DFT results

Compound & System & Theory & Remark & Result \\
\hline
amorphous SiO$_{2}$ surface bearing 4.1 OH groups per nm² & reaction O-H* + Ru(C6H6)(chd) → O-Ru(C6H6)(chd·H)* (Ru(C6H6)(chd) = (benzene)(1,3-cyclohexadiene)ruthenium) at a full inhibitor layer of (dimethylamino)trimethylsilane (bound by SiMe3(NMe2) + H* → SiC3H9* + C2H7N; 2.8 per nm²), surface cell area 1.45 nm² & r²SCAN+rVV10 & a spectator ligand has slipped on or left its metal; one patch of a glass that a learned potential made; the slab has a lower form & reacting H-C distance at the transition state 1.66 Å; reacting Ru-O distance at the transition state 2.32 Å; reacting O-H distance at the transition state 1.49 Å; reacting Ru-C distance at the transition state 2.17 Å \\
amorphous Si$_{3}$N$_{4}$ with 4.3 NH$_{2}$ and 4.3 NH per 100 Å² of surface & reaction N-H* + Ru(tmm)(CO)3 → N-Ru(CO)3(tmm·H)* (Ru(tmm)(CO)3 = tricarbonyl(trimethylenemethane)ruthenium) at a full inhibitor layer of hexafluoroacetylacetone (enol) (bound by Hhfac + NH2* → C5HO2F6* + NH3; 1.7 per nm²), less one molecule per cell,, surface cell area 1.16 nm² & r²SCAN+rVV10 & one patch of a glass that a learned potential made; the slab has a lower form & reacting H-C distance at the transition state 2.32 Å; reacting Ru-N distance at the transition state 2.87 Å; reacting N-H distance at the transition state 1.02 Å; reacting Ru-C distance at the transition state 3.13 Å \\